Calculated properties

According to HSE06, substitutional Cl on the N site in GaN (remark: a further charge may be stable) has a highest stable charge state of 2 e and a minimum stable charge state of 0.00 e.

According to scalar-relativistic r2SCAN, an isolated neutral H–Ga atom pair (lowest-lying state found, measured from the free-atom dissociation limit) (remark: not checked against measurements) has an interaction potential at an internuclear distance of 0.6 Å of 39.80 eV, an interaction potential at an internuclear distance of 0.7 Å of 23.82 eV, an interaction potential at an internuclear distance of 0.8 Å of 13.86 eV, an interaction potential at an internuclear distance of 0.9 Å of 7.512 eV, an interaction potential at an internuclear distance of 1 Å of 3.442 eV and an interaction potential at an internuclear distance of 1.1 Å of 0.839 eV.